Calculated properties

1. 2×1-reconstructed Si0.5Ge0.5(100) surface, one F per dimer atom, etch step (*Si)SiF3 + F2(g) → *SiF + SiF4(g) (F2 breaking the last Si-Si back bond; once the site has reacted with 2 F2), site with one Si initially bonded to three F (1.56, 1.59, 1.60 Å) and one Si (2.34 Å), cell area 1.22 nm²: rev-vdW-DF2//r2SCAN+rVV10 (remark: not checked against measurements; one random arrangement of the alloy) adsorption energy before reaction (negative if bound) -0.14 eV
2. diamond(001) (2×1), H-covered apart from the site, reaction C2H2(g) → C2H2* (addition to dangling bonds; one C atom bonds to the bare site) at a bare C atom, H on an adjacent C, 1.01 nm² surface cell: r2SCAN+rVV10 (remark: not checked against measurements) adsorption energy before reaction (negative if bound) -0.23 eV, reaction energy from separated reactants to product -1.50 eV
3. hydroxylated α-Al2O3 (0001) with a bridging OH density of 15.3 nm⁻², reaction O-H* + B(OEt)3 → O-B(OEt)2* + EtOH (first ligand exchange), periodic cell with a 1.37 nm² cross section: rev-vdW-DF2//r2SCAN+rVV10 (remark: not checked against measurements) reactant adsorption energy (negative if bound) -0.92 eV, energy of reaction ΔEr (reactants and products both separated) -0.19 eV, reaction energy ΔEr before product desorption, referenced to the separated reactants -0.98 eV, E_des of the gas-phase product 0.79 eV
4. (110) surface of MgF2, ligand transfer F* + AlCl3 → Cl* + AlFCl2, which hands Cl to a top Mg atom (originally bonded to 5 F), lateral cell area of 1.58 nm²: HSE06-D3(BJ)//r2SCAN+rVV10 (remark: not checked against measurements) adsorption energy before reaction (negative if bound) -2.45 eV
5. monoclinic ZrO2(-111), hydroxylated, with 2.3 terminal and 2.3 μ-OH and 2.3 H2O per nm², etch step HCl(g) → Cl (on 1 Zr) + H (on 1 O) (HCl splitting its H-Cl bond, starting over Zr and O), periodic slab with a lateral area of 1.33 nm²: r2SCAN+rVV10 (remark: not checked against measurements) reactant adsorption energy (negative if bound) -0.41 eV, product energy relative to the separated reactants -1.56 eV, reaction energy of the same dissociation, from separated reactants to the lowest product found (bonding may differ from the equation) -1.63 eV
6. bixbyite-structure In2O3(111) surface hydroxylated with 3.4 bridge-bonded OH per nm², reaction O-H* + SiH3(NiPr2) → O-SiH3* + HNiPr2 (first ligand exchange), 1.78 nm² slab cell: HSE06-D3(BJ)//r2SCAN+rVV10 (remark: not checked against measurements) adsorption energy before reaction (negative if bound) -1.10 eV, E_rxn (separated products vs. separated reactants) -0.07 eV, reaction energy from separated reactants to separated products, best site found -0.99 eV, energy of the adsorbed products relative to the separated reactants, before desorption -1.39 eV, desorption energy of the gas-phase product 1.32 eV
7. bare amorphous HfO2, etch step *HfBr3 + HBr(g) → *HfBr3-Br + H (on 1 O), where Br is shared with Hf and Hf (HBr splitting its H-Br bond; once the site has reacted with 3 HBr), 1.19 nm² cell: ωB97M-V//r2SCAN+rVV10 (remark: not checked against measurements; one patch of a glass that a learned potential made) adsorption energy before reaction (negative if bound) -0.29 eV
8. hydrogen-passivated Si(100)-2×1 surface with one H bonded to each dimer Si atom, reaction Si-H* + SiH3Me → Si-SiH2Me* + H2 (ligand exchange on a hydrogen-ended surface), periodic cell with a 1.18 nm² cross section: RPBE//r2SCAN+rVV10 (remark: not checked against measurements) reactant adsorption energy (negative if bound) 0.17 eV, energy of reaction ΔEr (reactants and products both separated) 0.11 eV
9. hydrogen-passivated Ge(100)-2×1 surface with one hydrogen atom on each dimer atom, etch step (*Ge)2Ge(OH)2 + HF(g) → (*Ge)GeF(OH)2 + *GeH (HF breaking the Ge-Ge back bond; once the site has reacted with 1 H2O), periodic slab with a lateral area of 1.28 nm²: HSE06-D3(BJ)//r2SCAN+rVV10 with a ωB97M-V cluster correction (remark: not checked against measurements) reactant adsorption energy (negative if bound) -0.53 eV, product energy relative to the separated reactants -0.19 eV
10. α-cristobalite SiO2(101) at a hydroxyl coverage of 4.9 nm⁻² (one OH per silanol Si), reaction O-AlMe2* + MeNH2 → O-AlMe(NHMe)* + CH4 (co-reactant's ligand exchange; following O-H* + AlMe3 → O-AlMe2* + CH4; the grafted Al is bonded to one O and one OH of the surface), periodic cell with a 1.63 nm² cross section: RPBE//r2SCAN+rVV10 (remark: not checked against measurements; includes a rearrangement of the surface) reactant adsorption energy (negative if bound) -0.85 eV
11. adsorbate-free AlN(10-10), reaction In(CH3)3(g) → In(CH3)2* + CH3* (dissociative adsorption; In(CH3)2 goes to the N atom and CH3 to the Al atom) at two top atoms that face each other across a trough (bare Al and bare N), 1.23 nm² slab cell: HSE06-D3(BJ)//r2SCAN+rVV10 (remark: not checked against measurements) adsorption energy before reaction (negative if bound) -2.53 eV, reaction energy from separated reactants to product -2.73 eV
12. amorphous Ta2O5 with 4.7 OH per nm², reaction O-AlEt2* + H2O → O-AlEt(OH)* + C2H6 (co-reactant's ligand exchange; following O-H* + AlEt3 → O-AlEt2* + C2H6; the grafted Al is bonded to one O and one OH of the surface), 1.27 nm² cell: rev-vdW-DF2//r2SCAN+rVV10 (remark: not checked against measurements; one patch of a glass that a learned potential made) adsorption energy before reaction (negative if bound) -0.75 eV, E_rxn (separated products vs. separated reactants) -1.42 eV, energy of the adsorbed products relative to the separated reactants, before desorption -1.74 eV, desorption energy of the gas-phase product 0.32 eV
13. hexagonal La2O3(0001) hydroxylated to 10.0 OH/nm², reaction OH* + N2H4 → NHNH2* + H2O (surface group's replacement), 1.20 nm² slab cell: r2SCAN+rVV10 (remark: not checked against measurements) adsorption energy before reaction (negative if bound) -0.87 eV, E_rxn (separated products vs. separated reactants) 0.77 eV, reaction energy from separated reactants to separated products, best site found 0.59 eV, energy of the adsorbed products relative to the separated reactants, before desorption 0.18 eV, desorption energy of the gas-phase product 0.59 eV
14. β-Si3N4(0001) with NH2 and NH coverages of 6.0 and 6.0 nm⁻², etch step (*N)2(*NH)SiH + H2O(g) → (*N)2SiH(OH)···*NH2 (H2O adding across the Si-N back bond (to *NH)), periodic slab with a lateral area of 1.50 nm²: HSE06-D3(BJ)//r2SCAN+rVV10 (remark: not checked against measurements) reactant adsorption energy (negative if bound) -0.57 eV
15. clean bixbyite Y2O3(111), ligand transfer O* + BF3 → O-BF2* + F*, which hands F to a top Y atom (originally bonded to 5 O), lateral cell area of 1.94 nm²: HSE06-D3(BJ)//r2SCAN+rVV10 (remark: not checked against measurements) adsorption energy before reaction (negative if bound) -2.93 eV
16. bare GaN(10-10), reaction InMe3 → InMe2* + Me* (dissociative adsorption), periodic cell with a 0.99 nm² cross section: HSE06-D3(BJ)//r2SCAN+rVV10 (remark: not checked against measurements) reactant adsorption energy (negative if bound) -1.94 eV, reaction energy ΔE (separated reactants → product) -2.77 eV, ΔE from the isolated reactants to the product at the lowest-energy site found -2.87 eV